Calculated properties

Q: What does r²SCAN+D3(BJ) give for monoclinic Sc8Li3Mg [Cm, #8] (remark: doubtful: the cell and its end members may not have kept one structure)?
A: The energy of mixing from Sc2Mg and Sc2Li in the Cmcm structure is 6.445 meV/atom.